Calculated properties

Zr4PdSi4 (space group C2/m)
functional: r2SCAN
⟨d⟩ from the Pd site to its 4 NNs: 2.428 Å

Ba3SrPd2O6 (space group C2)
functional: r2SCAN
⟨d⟩ from the Pd site to its 4 NNs: 2.053 Å